Computed values

Compound; Case; Functional; Remark; Result
hydroxylated (1̄11) face of monoclinic-phase HfO₂ bearing 2.3 terminal and 2.3 bridging OH groups per square nanometer; "surface O atom (bonded to H and Hf, and to Si of the adsorbate; donating an H bond to Br; 0.1 Å above the adsorbate-free surface's top heavy atom) beside reacted SiBr4 (split into Br3Si (on Hf and O) and Br (on Hf)), coverage 0.76 × 10¹⁴ cm⁻²"; r2SCAN on r2SCAN+rVV10 geometries; other products may be lower; "ground-state Bader charge of O -1.47 e; Bader charge of O with the core hole (hole charge included) -0.92 e"
amorphous Si₃N₄ terminated with 4.3 F and 4.3 NH per nm²; "O atom (in O2; bonded to O) of reacted O3 (split into O (on N) and O2 (on Si)), coverage 0.86 × 10¹⁴ cm⁻²"; r2SCAN on r2SCAN+rVV10 geometries; "one small patch, and a learned potential made the glass; the surface is metastable, as it has a lower form; other products may be lower; less sure, as electrons probably drifted into a level that the hole pulls down"; "Bader charge of O with the core hole (hole charge included) -0.12 e; Bader electrons gained by the adsorbate upon core-hole creation (overestimates the charge transfer) 0.52"